Calculated properties

A 2D sheet of PbBr2 (two layers, turned 180°, Br over a deeper Br) was studied in HSE06@PBE, where its theoretical band gap equals 3.53 eV. Ti2Cr2CN3 (Cmm2) (2 + 2 superlattice) was studied in PBEsol, where its magnetic moment equals 0.46 μB/atom. Within PBEsol, TaNbO4F2 (P4/mmm) (1 + 1 superlattice) (remark: doubtful) is found to have an electron effective mass of 0.51 m_e. RbNaLi2Se4 (P-6m2) (1 + 1 superlattice) was studied in PET-OMAD-S+D3(BJ) (machine-learned potential), where its highest zone-centre vibration of the computed cell equals 252.6 cm⁻¹. Within vdW-DF2, a 2D sheet of YCl (two layers, parallel, Cl over Y) is found to have a work function of 4.98 eV. PdPtGeSi (P2_1) (2 + 2 superlattice) was studied in MACE-MPA-0 (machine-learned potential), where its formation energy equals -0.54 eV/atom. Within MACE-MPA-0 (machine-learned potential), a sheet of In2GaSe4 (remark: doubtful: it includes the strain energy of another functional's geometry) is found to have a formation energy of -0.51 eV/atom. A 2D sheet of Sb2SSeTe (two layers, parallel, Te over Sb) was studied in r²SCAN+D3(BJ) (remark: doubtful), where its electron affinity equals 5.49 eV. Within PBE+D3(BJ), a 2D sheet of MgI2 (two layers, parallel, I over Mg) is found to have a binding energy of the two layers of 0.206 J/m². A 2D sheet of VS2 (two layers, turned 180°, S over S) was studied in PBE+D3(BJ), where its density of states within about 0.2 eV of the Fermi level equals 0.401 states/eV per atom, its spin polarisation near the Fermi level equals -24.26 %, its largest spin moment on one atom equals 0.805 μB and its binding energy of the two layers equals 0.383 J/m². Within PBEsol, GaBiSb2Se6 (P1) (2 + 2 superlattice) (remark: doubtful: it includes the strain energy of another functional's geometry) is found to have a formation energy of -0.24 eV/atom. Si6GeCSn4 (Pm) (1 + 1 superlattice) was studied in MACE-MPA-0 (machine-learned potential) (remark: doubtful: it relaxed to a cell whose proportions differ from the given one's by over 8%), where its volume equals 22.4 Å³/atom. Hf2CN (P4/nmm) (4 + 4 superlattice) was studied in vdW-DF-cx, where its theoretical band gap equals 0.00 eV. Within rev-vdW-DF2, a 2D sheet of CoTe2 (two layers, turned 180°, Te over Co) is found to have a lattice constant a of 3.667 Å, a mean distance to the nearest neighbour of 2.537 Å, a height between the outermost atoms of 8.632 Å and a spacing of the two layers' centres of 5.808 Å. HfZrSSeTe2 (P3m1) (1 + 1 superlattice) was studied in PBE+D3(BJ), where its formation energy equals -1.17 eV/atom. Li4GaBSb2 (R-3m) (1 + 1 superlattice) was studied in LDA, where its density of states within about 0.4 eV of the Fermi level equals 0.194 states/eV per atom. Within revPBE, Ta2PSbS2 (Cm) (remark: doubtful: the average over energy may be far from the value at the Fermi level itself, and can even change the other way) is found to have a density of states within about 0.4 eV of the Fermi level of 0.353 states/eV per atom. Be2Br3Cl (Cm) was studied in rev-vdW-DF2, where its volume equals 25.1 Å³/atom. CsLuSeS (P2/m) (1 + 1 superlattice) was studied in LAK, where its hole mass (harmonic mean over directions) equals 0.518 m_e. Within r2SCAN, Ga3AlP2As2 (Cm) is found to have a density of 4.318 g/cm³, a mean distance to the nearest neighbour of 2.389 Å, a lattice constant a of 14.60 Å, a lattice constant b of 3.924 Å, a lattice constant c of 6.789 Å and a β of the conventional cell of 117.7 °. Within PET-OMat-S (machine-learned potential), Ta2MoWN4 (P-6m2) (1 + 1 superlattice) is found to have a shear modulus (Hill average) of 179.9 GPa, a Young's modulus (Hill average) of 460.4 GPa, an elastic constant C11 of 601.1 GPa, an elastic constant C12 of 203.5 GPa, an elastic constant C13 of 222.4 GPa and an elastic constant C33 of 642.0 GPa. Within PBEsol, AlCdC2Ni6 (P4/mmm) (2 + 2 superlattice) is found to have a density of 8.003 g/cm³, a mean distance to the nearest neighbour of 2.022 Å, a lattice constant a of 3.763 Å, a lattice constant c of 15.11 Å, a mean distance from Al to its 12 nearest neighbours of 2.613 Å and a mean distance from Cd to its 12 nearest neighbours of 2.717 Å. Within MACE-MPA-0 (machine-learned potential), In2NaLiO2 (P4/mmm) (1 + 1 superlattice) is found to have a volume of 15.4 Å³/atom. CdAlGaS4 (I-4) (1 + 1 superlattice) was studied in SevenNet-0 (machine-learned potential), where its volume equals 23.5 Å³/atom.